Calculations on the Ca$_2$Cu$_3$Ge$_5$(101) surface in Ibam with DFT (r2SCAN) yield a workfunction of 4.01 eV.
Calculations on Nb$_2$V$_2$C$_3$ in C2/m with DFT (r2SCAN) yield a net spin moment of 0.00 μB/atom.
With r2SCANh, we obtain for Au$_8$Sc$_7$CrS$_{16}$ in R$\bar{3}$m a net spin moment of 0.00 μB/atom.
Calculations on the Hf$_2$ZnAl$_3$(0001) surface in R$\bar{3}$m with DFT (r2SCAN) yield a surface formation energy of 1.95 J/m².
With DFT (r2SCAN), we obtain for Cu5Al3 in Cmmm a crystal density of 6.64 g/cm^3, a formation energy with respect to competing phases of 12 meV per atom, a cohesive energy of the solid of 4.00 eV atom⁻¹ and a total density of states (TDOS) at E$_F$ of 0.18 per eV per atom.
Calculations on the (101) surface of TaGa in P4/mmm with DFT (r2SCAN) yield a r2SCAN-calculated energy of nondissociative adsorption of CO$_2$ of -0.79 eV.
Calculations on TlAg$_7$Ga$_8$O$_{16}$ in P1 with r2SCANh yield a formation energy from the elements of -1.38 eV atom⁻¹.
Calculations on the (112) surface of Zn2SeS in P-4m2 with DFT (r2SCAN) yield an ionization potential (IP) of 6.10 eV.
With DFT (PBEsol), we obtain for interstitial Co in Hf2GaC in P63/mmc an E$_b$ of one added Co atom of -0.06 eV, an excess volume of the cell with one added Co atom over the pristine cell of 3.0 Å3 and a change in total magnetic moment of the cell on adding one Co atom of 0.00 μB.
With DFT (r2SCAN), we obtain for Mg7Mn(O2)8 in R-3 an incompressibility of 142 GPa.
With DD-RSH-CAM with spin-orbit coupling, we obtain for PbLa2Te4 in I-42d a calculated E$_g$^dir − E$_g$ (DD-RSH-CAM) of 0.00 eV.
Calculations on ReAl in P4/nmm with DFT (r2SCAN) yield a calculated band gap of 0.00 eV.
With r2SCANh, we obtain for La$_{11}$CuIn$_8$Ga$_{12}$O$_{48}$ in P1 a calculated minimum direct band gap of 1.63 eV, a crystal density of 6.33 g/cm^3 and a formation energy with respect to competing phases of 29 meV per atom.
Calculations on Ba$_2$YFeO$_5$ in P2$_1$/c with r2SCAN+U yield a crystal density of 5.51 g/cm^3 and a formation energy with respect to competing phases of -6 meV per atom.
With r2SCAN+U, we obtain for Li$_{16}$Mn$_7$HfTe$_8$O$_{48}$ in R3 a net spin moment of 0.26 μB/atom.
Calculations on the Li$_{\mathrm{i}}$ defect in BaSn$_3$O$_4$ in P$\bar{6}$2c with r2SCAN, against HSE06's band edges yield a position of the defect's donor level below E$_{CBM}$ of 0.54 eV, an E$_A$ − E$_V$ of 2.19 eV and a trap depth of the deepest defect level, relative to the nearest band edge of 0.54 eV.
Calculations on the (001) surface of Zr2CuSb3 in P-4m2 with the study of adsorption in HSE06 (starting from r2SCAN's structures) yield a HSE06 ΔE$_{ads}$(H) of -0.20 eV.
With a fit to the RPA's screening (on r2SCAN's bands), we obtain for Ba$_2$Ag$_2$HfSe$_5$ in C2/m an inverse screening length of 1.25 Å⁻¹.
Calculations on the Ta$_7$Nb(112) surface in I4/mmm with DFT (r2SCAN) yield a surface formation energy of 2.70 J/m².
With DFT (r2SCAN), we obtain for Bi$_2$Mg$_2$Te$_5$ in P$\bar{3}$m1 a magnitude of the exchange splitting of the conduction band edge of 0.00 eV, an energy of the next band above the CBM at the same k-point, relative to the CBM of 0.73 eV, a closest approach in energy of the top valence band to the next lower band around the VBM of 0.67 eV, a smallest principal effective mass of holes of 0.25 m0, a maximum eigenvalue of the hole effective-mass tensor of 0.41 m0 and an abs(E$_v$↑ − E$_v$↓) of 0.00 eV.
Calculations on the (121) surface of UAu4 in I4/m with RPBE yield a ΔE_OH* (RPBE) of -1.26 eV.
With r2SCAN+rVV10, we obtain for ZrNi$_4$As$_2$ in P4$_2$/mnm a crystal density of 8.66 g/cm^3, a formation energy with respect to competing phases of -15 meV per atom, a cohesive energy of the solid of 5.12 eV atom⁻¹ and a total density of states (TDOS) at E$_F$ of 0.73 per eV per atom.
Calculations on CaCd2Te3 in Cc with r2SCAN+rVV10 yield a volume per atom of 37.5 Å3/atom.
With r2SCAN+U, we obtain for KV$_4$O$_9$ in Pc a calculated band gap of 0.85 eV.
With hybrid DFT (HSE06), we obtain for LaLuO3 in Pnma a calculated minimum direct band gap of 6.40 eV. As measured, it has an optical gap of 5.6 eV (perovskite).
Calculations on MgHg$_4$S$_5$ in I$\bar{4}$m2 with r2SCAN+rVV10 yield an incompressibility of 62 GPa.
With DFT (r2SCAN), we obtain for the GaAl$_3$N$_4$(001) surface in Pm a surface formation energy of 2.17 J/m².
With DFT (r2SCAN), we obtain for La$_3$Ag$_4$Si$_4$ in Immm a modulus of rigidity (G) of 46 GPa and an elastic modulus (E) of 117 GPa.
Calculations on MgPd$_3$ in I4/mmm with DFT (r2SCAN) yield a crystal density of 9.36 g/cm^3, a formation energy with respect to competing phases of 9 meV per atom, a cohesive energy of the solid of 3.96 eV atom⁻¹ and a total density of states (TDOS) at E$_F$ of 0.49 per eV per atom.
Calculations on AgSn$_{12}$Si$_{16}$P$_3$ in P1 with hybrid DFT (HSE06) yield a calculated minimum direct band gap of 0.25 eV and a calculated band gap with SOC of 0.15 eV.
With DFT (r2SCAN), we obtain for Y$_3$WB$_7$ in Cmcm a formation energy from the elements of -0.64 eV atom⁻¹.
With r2SCAN+rVV10, we obtain for the BaZnBiAs(101) surface in I4/mmm (remark: perhaps lowered by a distortion) a surface formation energy of 0.61 J/m².